Computed values

Q: What does HSE06 give for interstitial B in monoclinic HfO2 [P21/c] (net spin 0 μB at charge +1 and 1 μB at charge 0) (remark: one charge is never the lowest (negative U); the host also self-traps holes; such values missed their lab check)?
A: The free-to-bound emission linewidth at 0 K (hole capture in charge state 0) is 0.63 eV.